When chalcopyrite MgGeP2 is calculated with PET-OMAD-S (machine-learned potential), the G_VRH is 29.96 GPa, the E_VRH is 78.26 GPa, the elastic stiffness coefficient c11 is 101.4 GPa, the elastic stiffness coefficient c12 is 53.02 GPa, the elastic stiffness coefficient c13 is 54.43 GPa and the elastic stiffness coefficient c33 is 81.60 GPa.